DFT results

UZrN2 (space group I41/amd); r2SCAN; volume 13.4 Å³/atom
NaNO3 (space group C2/c); r2SCAN; computed least direct gap 3.97 eV